Calculated properties

Q: What does HSE06-D3//r²SCAN+rVV10 give for Mo(NMe2)4 adsorbed on amorphous SiO2 with 4.1 F per nm² (molecular adsorption, coverage 0.69 nm⁻²) (remark: not checked against measurements; one small patch, and a learned potential made the glass; the surface is metastable, as it has a lower form; at best metastable, as a reacted form is lower in r2SCAN+rVV10)?
A: The adsorption energy E_ads (negative = exothermic) is -0.79 eV.